Calculated properties

compound, case, theory, remark, Ti-N bond length (min) [Å], length of the longest titanium–nitrogen bond [Å], surface–adsorbate Ti–N bond length [Å]
bare TiN (100) substrate, "surface Ti atom (bonded to 5 N, and to N of the adsorbate; 0.2 Å above the adsorbate-free surface's top heavy atom) beside the adsorbed product of the step SiMe3(NMe2) → SiMe3* + NMe2*, surface coverage 0.86 nm⁻²", r²SCAN+rVV10, the product may have lower forms, 2.11, 2.28, 1.97